{"compound": "gas-phase dissociation ZnCl(OiPr) → ZnCl + OiPr", "method": "r2SCAN-D4//ωB97X-D3(BJ)", "remark": "not checked against measurements", "ΔE_diss(0 K) [eV]": 3.44}
{"compound": "otherwise H-terminated 4H-SiC(000-1)", "system": "reaction SiH3* → SiH3(g) (desorption of a radical) at a surface C atom, H bonded to a neighbouring C, A = 0.98 nm² per cell", "method": "r2SCAN+rVV10", "remark": "not checked against measurements", "ΔE_des [eV]": 3.92}
{"compound": "t-phase Hf0.5Zr0.5O2 (space group P42/nmc)", "system": "coherent with the (111) plane of the polar phase at -2% biaxial strain, in its own most stable orientation, one SQS supercell (Hf16Zr16O64)", "method": "DFT-LDA", "remark": "not checked against measurements; the tetragonal cell is distorted, and is tetragonal only on average", "average high-frequency dielectric constant ε∞": 5.22}
{"compound": "amorphous indium gallium oxide with an atomic In:Ga ratio of 1:2", "system": "O atom (bonded to 2 In and 1 Ga; 3.79 Å from the defect) at interstitial H (charge -1; as H on metal; nearest metals In at 1.8 Å, In at 2.0 Å, Ga at 2.8 Å, In at 3.0 Å and In at 3.6 Å)", "method": "HSE06 on r2SCAN geometries", "remark": "such values missed their lab check; a learned potential made the glass; usually not the lowest form at this charge; includes a lasting rearrangement of the glass", "oxygen-17 quadrupolar coupling C_Q [MHz]": 5.63}
{"compound": "H2 on the Co/Si-terminated (100) surface of CoSi", "method": "detailed balance with unit sticking on r2SCAN+rVV10//rev-vdW-DF2", "remark": "the same calculation in rev-vdW-DF2 missed its lab check on binding energies; the slab's lower magnetic state isn't used", "log10(k_des/s⁻¹) at 200 °C": 6.6, "log10(k_des/s⁻¹) at 300 °C": 8.0, "log10(k_des/s⁻¹) at 400 °C": 9.0}
{"compound": "amorphous indium gallium oxide with an atomic In:Ga ratio of 3:1", "system": "O atom (bonded to 3 In and 1 Ga at 1.99 to 2.21 Å), defect-free quenched configuration #1", "method": "r2SCAN meta-GGA", "remark": "such values missed their lab check; a learned potential made the glass", "oxygen-17 quadrupolar coupling C_Q [MHz]": -2.03, "asymmetry parameter of the nuclear quadrupole interaction": 0.86}
{"compound": "single Al adatom on a free-standing pristine 1H-MoS2 monolayer", "method": "HSE06+rVV10 on r2SCAN+rVV10 geometries", "remark": "not checked against measurements", "permeation barrier across the sheet, referenced to the landing site [eV]": 3.06}
{"compound": "hydroxylated bixbyite In2O3(111) (3.4 bridging OH nm⁻²)", "system": "reaction O-GaMe2* + H2O → O-GaMe(OH)* + CH4 (co-reactant's ligand exchange; following O-H* + GaMe3 → O-GaMe2* + CH4; the grafted Ga is bonded to one O and one OH of the surface), 1.78 nm² slab cell", "method": "transition-state theory on HSE06-D3(BJ)//r2SCAN+rVV10", "remark": "r2SCAN+rVV10 missed its lab check on barriers; the barrier may be largely the molecule's release from another site", "log10(rate/s⁻¹) per free site from the gas at 1 Torr, 200 °C": -2.0, "log10(rate/s⁻¹) per free site from the gas at 1 Torr, 300 °C": -1.2, "log10(rate/s⁻¹) per free site from the gas at 1 Torr, 400 °C": -0.6, "base-10 logarithm of the rate constant (s⁻¹) at 100 °C, with the adsorbed state as the initial state": -4.6, "base-10 logarithm of the rate constant (s⁻¹) at 200 °C, with the adsorbed state as the initial state": -0.7, "base-10 logarithm of the rate constant (s⁻¹) at 300 °C, with the adsorbed state as the initial state": 1.8}
{"compound": "monoclinic HfO2", "space_group": "P21/c", "system": "Pb on Hf's site, charge -2", "method": "r2SCAN meta-GGA", "net Bader charge of one hafnium atom located 3.6 Å from the centre of the defect [e]": 2.64, "net Bader charge of one oxygen atom located 3.6 Å from the centre of the defect [e]": -1.29, "net Bader charge of one hafnium atom located 4.0 Å from the centre of the defect [e]": 2.62, "net Bader charge of one oxygen atom located 4.6 Å from the centre of the defect [e]": -1.35}
{"compound": "P-Ti3AlC", "system": "after r2SCAN structural relaxation", "method": "LAK + Boltzmann transport with a constant relaxation time", "remark": "the same calculation in r2SCAN missed its lab check on Hall coefficients for a constant mean free path; the lattice has imaginary phonons at 295 K in one or more functionals", "low-field Hall coefficient R0 at T = 295 K [×10⁻¹⁰ m³/C]": 2.01}
{"compound": "a 2-atom Co cluster on Si(100)-(2×1), with one NH2 and one H on each dimer, and every NH2 on the same side of the row", "system": "lowest form found, including any reaction with the surface", "method": "DFT (PBEsol)", "remark": "the same calculation in r2SCAN+rVV10 missed its lab check; an atom lies within the surface; it reacts with the surface, and a lower structure may well be missing", "Eb/n relative to isolated adatoms (positive = attractive) [eV]": -0.29, "formation energy per atom relative to the bulk metal [eV]": 0.93, "energy released per atom on forming the adsorbed cluster from free gas-phase atoms (positive if exothermic) [eV]": 4.89}
{"compound": "cyclo[C(CHCH3)CHCHCHCH] adsorbed on Al/Ni-terminated NiAl(110)", "method": "r2SCAN+rVV10//rev-vdW-DF2", "remark": "the same calculation in rev-vdW-DF2 missed its lab check on binding energies", "Gibbs free energy change on adsorption (harmonic) at 200 °C and 10 Pa [eV]": -0.21, "Gibbs free energy change on adsorption (harmonic) at 300 °C and 10 Pa [eV]": 0.09, "Gibbs free energy change on adsorption (harmonic) at 400 °C and 10 Pa [eV]": 0.38}
{"compound": "a-Si3N4 with an areal density of 4.3 per nm² for NH2 and 4.3 per nm² for NH", "system": "reaction [C4H11N]* + MoO2Cl2 → [C4H11N]·MoO2Cl2 at a full inhibitor layer of butylamine (bound by BuNH2 → C4H11N*; 1.7 per nm²), surface cell area 1.16 nm², p = 10 Pa", "method": "transition-state theory on r2SCAN+rVV10", "remark": "not checked against measurements; an unconfirmed saddle; its edge-sharing tetrahedra may be unusually reactive; one patch of a glass that a learned potential made; the slab has a lower form; with estimated vibrations", "log10 of the site-normalized net reaction rate in s⁻¹ at 250 °C, with competing channels neglected": 4.2, "log10 of the site-normalized net reaction rate in s⁻¹ at 400 °C, with competing channels neglected": 4.2, "log10 of the site-normalized net reaction rate in s⁻¹ at 550 °C, with competing channels neglected": 4.1}
{"compound": "aqueous half-reaction [WO(OH)2(H2O)3]⁺ + e⁻ ⇌ [W(OH)4(H2O)2]", "method": "r2SCAN-D4/SMD//B3LYP-D4 with no outer waters and a literature proton hydration energy", "remark": "the same calculation in ωB97M-V/SMD missed its lab check; the method's mean absolute error on like measurements is 0.26 V", "standard redox potential (vs. SHE) [V]": -1.08}
{"compound": "gas-phase dissociation MoCp → Mo + Cp", "method": "ωB97M-V//ωB97X-D3(BJ)", "remark": "not checked against measurements", "ΔE_diss(0 K) [eV]": 2.37}
{"compound": "Li_Ta in a-Ru50Ta50", "system": "average over sites", "method": "RPBE on r2SCAN geometries", "remark": "not checked against measurements; a learned potential made the glass; only 2 sites gave a value; sites were chosen for an easy hop of the host's atom", "solute–vacancy binding energy for an adjacent Ta vacancy (positive = attraction) [eV]": 0.01, "Em (hop into adjacent Ta vacancy) [eV]": 0.14}